DFT results

HfCl4 adsorbed on GaN(0001), with H on three in four of the top Ga atoms, associative (non-dissociative) adsorption at 0.95 nm⁻² / HSE06-D3//r²SCAN+rVV10 (remark: not checked against measurements; the slab has an unscreened polarization field; a bond of the surface opens) / ΔE$_{ads}$ (negative means binding): -2.46 eV
AlBr$_{2}$I_ads → AlBr$_{2}$_ads + I_ads on aluminum-terminated Al$_{3}$Ti(110) / rev-vdW-DF2 (remark: this method missed its lab check; no saddle was found on the path) / energy barrier of the proposed pathway from the adsorbed reactant: 0.03 eV / barrier along the proposed path, relative to the gas-phase reactant: -2.25 eV
β-N$_{4}$Si$_{3}$, silicon antisite on the nitrogen site, N site with 3 Si ligands, mean bond length 1.73 Å, net spin moment 1 μB when the charge is 0 and 0 μB when it is -1, metastable geometry at charge -1 / HISS (remark: one charge is never the lowest (negative U); such barriers missed their lab check, and real ones can be far lower) / classical barrier for electron capture at charge state 0 (configuration-coordinate diagram): 0.38 eV / activation barrier for capture of an electron at charge 0, Marcus model: 0.37 eV
elementary step CF$_{2}$CO* + * → CF$_{2}$* + CO* on Ir(211) / harmonic transition-state theory on rev-vdW-DF2 (remark: this method missed its lab check on barriers) / log10 of the forward rate constant in s⁻¹ at 200 °C: 13.0 / log10 of the forward rate constant in s⁻¹ at 300 °C: 13.1 / log10 of the forward rate constant in s⁻¹ at 400 °C: 13.1 / log10 of the reverse rate constant in s⁻¹ at 300 °C, per site at unit coverages: -3.9 / log10 of the reactive sticking coefficient at 300 °C: 0.0
initial complex formed between SiHCl$_{3}$ and HN(CH$_{3}$)$_{2}$ in the gas phase before protolytic cleavage to SiCl$_{3}$N(CH$_{3}$)$_{2}$ and H$_{2}$, total electron spin 0 / ωB97X-D3(BJ) / H–H distance (bond formed in the reaction): 2.49 Å / Mayer bond index for the H-H bond formed by the reaction: 0.00
am-InGaZnO$_{4}$, Ga atom (neighbours O at 1.84, 1.87 and 1.89 Å; H at 1.60 Å; nearest metal Zn at 2.72 Å; 1.6 Å from the defect) at interstitial H (charge -1; as H on metal; nearest metals Ga at 1.6 Å, Zn at 1.8 Å, Zn at 2.9 Å, Ga at 3.1 Å and Zn at 3.5 Å) / HSE06 ΔSCF on r²SCAN geometries (remark: not checked against measurements; a learned potential made the glass; usually not the lowest form at this charge; includes a lasting rearrangement of the glass; without the cell's charged background, about 0.2 eV higher per unit of positive charge) / Ga 2p binding energy relative to the average for gallium in the defect-free film: 0.11 eV
a-SiC:H (42 at.% H, Si$_{40}$C$_{44}$H$_{60}$), reaction Si-CH3 + H2O → Si-OH + CH4 of one molecule with one Si-CH3 bond, at one 1.88 Å bond picked for a low transition state, with the attacked Si bonded to 2 C and 2 Si, and the leaving C to 3 H and 1 Si at angles of 108°, 109° and 114° to the bond / PBE0-D3(BJ) on r²SCAN+rVV10 geometries (remark: the glass is a bond-switching model) / theoretical E$_{LUMO}$ − E$_{HOMO}$ at Γ for the starting cell without the molecule: 4.35 eV / theoretical Γ-point band gap of the supercell in the pre-reaction complex: 4.36 eV / theoretical supercell bandgap at the Γ point in the transition state: 4.27 eV / theoretical supercell band gap at Γ in the product state: 4.40 eV
zincblende InP (space group F-43m, #216) / HSE06 (partly with r²SCAN force constants) + Boltzmann transport (3- and 4-phonon and isotope scattering) (remark: only informally compared with measurements) / k$_{L}$ (T = 300 K, boundary scattering length 20 nm): 5.16 W/m-K / k$_{L}$ (T = 300 K, boundary scattering length 100 nm): 14.8 W/m-K / k$_{L}$ (T = 300 K, boundary scattering length 1000 nm): 39.8 W/m-K